formula, system, theory, remark, nuclear quadrupole coupling constant C_Q of ²H [MHz], asymmetry parameter of the nuclear quadrupole interaction
amorphous InGaZnO4 (cooled at 270 K/ps), "H atom (neighbours Zn at 1.61 Å (which has 3 O), Zn at 1.64 Å (2 O); nearest O at 2.93 and 3.04 Å) at an O vacancy holding two H (charge 0; as two H on metals; the missing O was bonded to 3 Zn; nearest metals Zn at 1.6 Å, Zn at 2.1 Å, Zn at 2.3 Å, Zn at 3.1 Å and In at 3.7 Å)", LAK on r²SCAN geometries, "such values missed their lab check, which had only other elements; a learned potential made the glass", 0.105, 0.10